{"compound": "NiAl", "space_group": "Pm-3m", "system": "in uniaxial strain normal to (100), lateral lattice held", "method": "r2SCAN meta-GGA", "remark": "run without spin, though a magnetic state lies lower at the highest stress; past the first instability in r2SCAN", "distance between the Ni-Ni neighbours that the load stretches most (at 57% tensile strain) [Å]": 4.491, "distance between the Ni-Ni neighbours that the load stretches most (at 60% tensile strain) [Å]": 4.577, "distance between the Ni-Ni neighbours that the load stretches most (at 63% tensile strain) [Å]": 4.663, "distance between the Ni-Ni neighbours that the load stretches most (at 66% tensile strain) [Å]": 4.748}
{"compound": "clean Co(0001) surface", "system": "S atom (in C4H4S; bonded to C, and to 2 Co of the surface) of reacted thiophene (rearranged), adsorbate coverage of 1.19 per nm²", "method": "RPBE ΔSCF on r²SCAN+rVV10 geometries", "remark": "not checked against measurements; other products may be lower", "core-level S 2p3/2 binding-energy shift (relative to S bonded to 2 C in gaseous thiophene, after adding the adsorbate-free surface's work function) [eV]": -2.70}
{"compound": "solid Zn4(C2H7N2)4(Et)4 (C2H7N2 has SMILES CN(C)[NH-])", "system": "molecular crystal, space group P21/c, 4 formula units per primitive cell", "method": "rev-vdW-DF2", "mean Zn-C bond length [Å]": 2.004, "mean Zn-N bond length [Å]": 2.120, "shortest intermolecular H-H contact [Å]": 2.12, "shortest intermolecular C-H contact [Å]": 2.80, "shortest intermolecular C-C contact [Å]": 3.62}
{"compound": "*CH₂CHCH₂ → *CH₂CHCH + *H on the Al/Rh-terminated RhAl(110) facet", "method": "r²SCAN+rVV10//rev-vdW-DF2", "remark": "not checked against measurements", "reaction energy (each species adsorbed separately) [eV]": 0.45}
{"compound": "(2×1) Si(100) with H on every dimer atom, one each", "system": "etch step (*Si)2Si(OH)2 + HF(g) → (*Si)SiF(OH)2 + *SiH (HF breaking the Si-Si back bond; once the site has reacted with 1 H2O), 1.18 nm² surface cell", "method": "transition-state theory on rev-vdW-DF2//r²SCAN+rVV10", "remark": "r2SCAN+rVV10 missed its lab check on barriers", "log10 of the rate of crossing the barrier in s⁻¹ (from the gas at 1 Torr, per free site, 25 °C)": -13.8, "log10 of the rate of crossing the barrier in s⁻¹ (from the gas at 1 Torr, per free site, 250 °C)": -6.8, "log10 of the rate of crossing the barrier in s⁻¹ (from the gas at 1 Torr, per free site, 600 °C)": -3.0, "log10 of the rate constant of crossing the barrier in s⁻¹ (from the adsorbed state, 25 °C)": -9.6, "log10 of the rate constant of crossing the barrier in s⁻¹ (from the adsorbed state, 250 °C)": -0.2, "log10 of the rate constant of crossing the barrier in s⁻¹ (from the adsorbed state, 600 °C)": 4.9}
{"compound": "a-Ta₂O₅ with an OH site density of 4.7 sites/nm²", "system": "reaction Ru(tmm)(CO)3 → Ru(tmm)(CO)2* + CO (Ru(tmm)(CO)3 = tricarbonyl(trimethylenemethane)ruthenium) at a full inhibitor layer of butanethiol (bound by BuSH + OH* → C4H9S* + H2O; 3.1 per nm²), less one molecule per cell,, 1.27 nm² surface unit cell, gas-phase pressure of 10 Pa", "method": "transition-state theory on rev-vdW-DF2//r²SCAN+rVV10", "remark": "not checked against measurements; an unconfirmed saddle; one patch of a glass that a learned potential made; the slab has a lower form; with estimated vibrations", "log10 of the rate constant of the reaction from the adsorbed state in s⁻¹ (250 °C)": -7.9}
{"compound": "an intermediate of the gas-phase ligand exchange CrO2Cl2 + BH3 → CrH(O)2Cl + BH2Cl", "system": "singlet, with both the old and the new bonds", "method": "ωB97X-D3(BJ)", "B-Cl distance (bond that the reaction forms) [Å]": 1.88, "B-Cl Mayer bond order (bond that the reaction forms)": 0.80}
{"compound": "Si(nPr)Cl3 adsorbed on dried amorphous SiO2, with strained, exposed Si and 1.4 free OH per nm²", "system": "adsorbed as the whole molecule, 0.69 per square nanometre", "method": "r²SCAN+rVV10", "remark": "this method missed its lab check; one small patch, and a learned potential made the glass; the surface is metastable, as it has a lower form; at best metastable, as a reacted form is lower in r2SCAN+rVV10", "adsorption energy (negative if bound) [eV]": -0.79}
{"compound": "Ti at the Σ3 (112)[1-10] symmetric tilt grain boundary in bcc Mo", "system": "substituting for Mo 1.4 Å from the boundary plane, one solute atom per 0.73 nm²", "method": "r2SCAN meta-GGA", "remark": "this method missed its lab check", "segregation energy from a substitutional site in bulk Mo (negative if bound) [eV]": 0.22}
{"compound": "polar orthorhombic ZrO₂ whose cation sites are 6.25% Gd and 6.25% Sc, with 3.12% of the O sites vacant to compensate", "system": "at zero stress, single quasirandom Zr₂₈Gd₂Sc₂O₆₂ supercell without domain walls, tensor axes: 1 long axis, 3 along P (P = 0 in fluorite)", "method": "DFT (PBEsol)", "remark": "not checked against measurements; a more distorted form of the stress-free polar phase is lower", "elastic constant C11 [GPa]": 331, "elastic constant C22 [GPa]": 354, "elastic constant C33 [GPa]": 362, "elastic constant C23 [GPa]": 126, "elastic constant C13 [GPa]": 116, "elastic constant C12 [GPa]": 140}
{"compound": "amorphous 2:2:1 indium-gallium-zinc oxide", "system": "O atom (bonded to 1 In and 2 Ga at 1.90 to 2.06 Å), undefected host, quenched structure no. 3", "method": "r2SCAN meta-GGA", "remark": "such values missed their lab check; a learned potential made the glass", "quadrupole coupling C_Q of ¹⁷O [MHz]": 5.60, "field-gradient asymmetry η": 0.36}
{"compound": "[SiO₂(OH)₂]²⁻ + C₃H₆O₃ ⇌ [SiO(C₃H₄O₃)(OH)₂]²⁻ + H₂O in water", "system": "ligand, in any protonation state: L-lactate", "method": "PBE0-D3(BJ)/SMD//B3LYP-D4 with 12 explicit outer waters", "remark": "not checked against measurements, and ωB97M-V/SMD's mean absolute error on binding constants is 1.8 log units", "log10 of the equilibrium constant at 25 °C": 6.1}
{"compound": "gaseous SiMe3", "method": "PBE0-D3(BJ)", "Si-C distance (centre to ligand) [Å]": 1.879, "intrinsic atomic orbital charge on the central Si [e]": 0.85, "Bader charge on the central Si [e]": 2.10}
{"compound": "gaseous Si2H3⁺", "system": "singlet, cation of: disilenyl radical", "method": "ωB97X-D3(BJ)", "Hirshfeld charge on the SiH group [e]": 0.54, "Hirshfeld charge on the SiH2 group [e]": 0.46}
{"compound": "amorphous 4:1:1 indium-gallium-zinc oxide", "system": "O atom (bonded to 1 In, 1 Ga and 1 Zn; 2.40 Å from the defect) at interstitial H (charge -1; as H on metal; nearest metals Zn at 1.7 Å, Ga at 1.7 Å, Zn at 2.3 Å, Zn at 2.7 Å and Ga at 3.1 Å)", "method": "HSE06 on r²SCAN geometries", "remark": "such values missed their lab check; a learned potential made the glass; usually not the lowest form at this charge", "quadrupole coupling C_Q of ¹⁷O [MHz]": 4.59}
{"compound": "m-HfO₂", "system": "P on the O site, O sublattice position coordinated by 4 Hf atoms, mean separation 2.20 Å, total spin magnetization 0 μB (charge state +5), 1 μB (charge state +4), metastable state of the +5 defect", "method": "r2SCAN meta-GGA", "remark": "it has rearranged away from the named sites; one charge is never the lowest (negative U); an unsure charge correction; such energies were too low in their lab check", "vertical emission energy if radiative (electron capture at charge +5) [eV]": 0.89}
{"compound": "interstitial N in a stack of amorphous HfO₂ sandwiched between TiN(001) electrodes", "system": "2.2 Å from the outermost atomic plane of the electrode at interface 1, 8.6×10¹³ cm⁻²", "method": "r2SCAN meta-GGA", "remark": "one site in one model; the defect moves or rebonds away from this site; includes a wider rearrangement of the stack; not checked against measurements", "formation energy at the electrode's Fermi level (against N2 molecules) [eV]": -1.50}
{"compound": "amorphous InGaZnO4 with 6.9 OH per nm²", "system": "reaction O-GaMe2* + H2O → O-GaMe(OH)* + CH4 (co-reactant's ligand exchange; following O-H* + GaMe3 → O-GaMe2* + CH4; the grafted Ga is bonded to two O of the surface), 1.16 nm² cell", "method": "ωB97M-V//r²SCAN+rVV10", "remark": "r2SCAN+rVV10 missed its lab check on barriers; a lower path may exist; one patch of a glass that a learned potential made; other bonds change too; the barrier may be largely the molecule's release from another site", "activation barrier (from the adsorbed state) [eV]": 1.61, "transition-state energy (relative to the separated reactants) [eV]": 0.66, "reverse barrier (from the adsorbed products) [eV]": 1.66}
{"compound": "reaction Rh(acac)(CO)2* → Rh(CO)2* + acac* on Rh(111) precovered with 23.5 B per nm²", "system": "1.57 nm² cell, acac: acetylacetonate", "method": "RPBE//rev-vdW-DF2", "remark": "the layer has a lower arrangement that the search missed; the saddle has no imaginary mode on a rigid slab; the surface itself rearranges; the search may have missed a lower arrangement of the layer", "energy of the transition state relative to the gas-phase reactant [eV]": 0.50}
{"compound": "clean W(110) surface", "system": "C atom (in CO; bonded to O, and to 3 W of the surface) of the adsorbed product of the step Ru(dmbd)(CO)3 → Ru(dmbd)(CO)2* + CO* (dmbd = 2,3-dimethylbutadiene), adsorbate coverage of 0.88 per nm²", "method": "PBEsol ΔSCF on r²SCAN+rVV10 geometries", "remark": "not checked against measurements; the product may have lower forms", "core-level C 1s binding-energy shift (relative to C bonded to O and Ru in gaseous Ru(dmbd)(CO)3, after adding the adsorbate-free surface's work function) [eV]": -3.11}
{"compound": "gas-phase fragmentation reaction [Nb(SH)₂]⁺ → [SH]⁺ + Nb(SH)", "method": "ωB97M-V//ωB97X-D3(BJ)", "remark": "not checked against measurements", "dissociation energy at 0 K [eV]": 6.73}
{"compound": "oxygen vacancy near the a-SiO₂/a-InGaZnO₄ interface", "system": "2.2 Å into the amorphous InGaZnO4 from interface 2, total charge 0, reaction: the O vacancy + H2 → 2 H on its cations", "method": "RPBE", "remark": "one path at one site in one model; an end point may not be fully relaxed; the products have a lower arrangement; not checked against measurements", "reverse barrier [eV]": 1.07, "reaction energy (final less initial state) [eV]": -0.02}
{"compound": "breaking of the silicon–oxygen bond of Si(OSiH₃)₂F-OSiH₃, a cluster mimicking SiO₂, by the F⁻ anion with the NH₄⁺ cation in water", "system": "reactants plus 3 explicit H2O, preformed etchant complex conc. 1 M, associative mechanism, alt. to lowest path found", "method": "PBE0-D3(BJ)/SMD//B3LYP-D4", "remark": "this method missed its lab check", "Gibbs energy barrier at 25 °C (largest rise from the reactants or any minimum reached first) [kJ/mol]": 75.3}
{"compound": "4H-SiC(0001) slab with every top-layer silicon atom terminated by one hydrogen atom", "system": "reaction Si-H* + SiMe3(NMe2) → Si-NMe2* + SiHMe3 (SiMe3(NMe2) = (dimethylamino)trimethylsilane), 0.98 nm² supercell", "method": "optB88-vdW//r²SCAN+rVV10", "remark": "r2SCAN+rVV10 missed its lab check on barriers; on the hexagonally stacked one of this polytype's two terraces", "activation barrier (from the adsorbed state) [eV]": 3.43, "transition-state energy (relative to the separated reactants) [eV]": 2.85}
{"compound": "Zr4Al3", "space_group": "P6/mmm", "system": "interstitial Cl", "method": "PBEsol + defect scattering theory", "remark": "not checked against measurements; a host atom left its site as it relaxed", "residual resistivity in the dilute limit (averaged over directions) [μΩ cm per at.%]": 27.9}
{"compound": "InN(10-10) surface without adsorbates", "system": "reaction Be (adatom) + In (top layer) → Be (top layer) + In (adatom) (an adatom's exchange into the top layer), 1.61 nm² surface cell", "method": "rev-vdW-DF2//r²SCAN+rVV10", "remark": "not checked against measurements; a carrier lies partly on the slab's underside", "reaction energy [eV]": -1.57}
{"compound": "GaN", "system": "F in an interstitial position paired with F in an interstitial position, charge -1, spin 1/2, about Cs symmetry, nucleus: Ga with 4 N at 1.96 to 1.97 Å, 1.96 Å from the atom with the most spin", "method": "DD-PBE0 on HSE06 geometries", "quadrupole coupling eQVzz/h of ⁶⁹Ga [MHz]": 20.1, "net spin on the atom (in its Voronoi cell) [electrons]": -0.005}
{"compound": "cubic AsB", "system": "O on the As site, charge state -1, 2 unpaired electrons, off-center O, free-carrier scattering neglected, defect concentration 1 × 10²⁰ cm⁻³", "method": "PBEsol (partly with r²SCAN force constants) + T-matrix and Boltzmann transport", "remark": "the same calculation in r2SCAN missed its lab check on dopants that give free carriers; leaves out scattering by the defect's spin or reorientation; from a small supercell, whose images affect the defect strongly", "mean phonon-defect scattering rate from the mass change alone (1.5 THz) [ns⁻¹]": 0.14, "mean phonon-defect scattering rate from the mass change alone (2 THz) [ns⁻¹]": 0.44, "mean phonon-defect scattering rate from the mass change alone (3 THz) [ns⁻¹]": 2.2, "mean phonon-defect scattering rate from the mass change alone (4 THz) [ns⁻¹]": 8.3, "mean phonon-defect scattering rate from the mass change alone (6 THz) [ns⁻¹]": 47, "mean phonon-defect scattering rate from the mass change alone (8 THz) [ns⁻¹]": 52}
{"compound": "monoclinic HfO₂ (P21/c) alloyed with In and Ta at 12.5% and 12.5% of the metal sites, respectively", "system": "zero stress, one Hf₂₄In₄Ta₄O₆₄ special quasirandom structure (SQS)", "method": "HSE06 hybrid DFT", "remark": "not checked against measurements", "shortest edge of the pseudocubic cell [Å]": 5.120, "middle edge of the pseudocubic cell [Å]": 5.160, "longest edge of the pseudocubic cell [Å]": 5.307}
{"compound": "amorphous 2:1:1 indium-gallium-zinc oxide", "system": "Ga atom (with a share of the trapped electrons; neighbours O at 1.83, 1.87 and 1.89 Å; nearest metal In at 2.62 Å; 4.23 Å from the defect) at interstitial H (charge -1; as a hydroxyl; nearest metals In at 2.8 Å, In at 2.8 Å, In at 2.9 Å, In at 3.0 Å and In at 3.1 Å)", "method": "r2SCAN meta-GGA", "remark": "a learned potential made the glass; it may ionize in a larger cell; metals trap two of the electrons, and in HSE06 such forms are almost never as stable as charge +1; includes a lasting rearrangement of the glass", "gain of s electrons in the atom's sphere (relative to the same atom without the defect)": 0.08}
{"compound": "polar Pca2₁ phase of Hf₀.₅Zr₀.₅O₂ with 3.12 cat.% Mg and compensating vacancies on 1.56% of O sites", "system": "(111) epitaxial film, biaxial strain of 0%, alloy modelled by one Zr₁₆Hf₁₅MgO₆₃ SQS, spatially uniform switching by oxygen transit through the metal planes, via Pbcm", "method": "r²SCAN+rVV10", "remark": "this method missed its lab check; real films switch at far lower fields", "intrinsic coercive field from the path's steepest slope (forward) [MV/cm]": 15.9, "intrinsic coercive field from the path's steepest slope (backward) [MV/cm]": 15.6}
{"compound": "NiSi₂", "space_group": "Fm-3m, #225", "system": "Co in an interstitial position", "method": "r²SCAN + defect scattering theory", "remark": "not checked against measurements; the real crystal may never be dilute in its defects", "residual resistivity in the dilute limit [μΩ cm per at.%]": 18.0}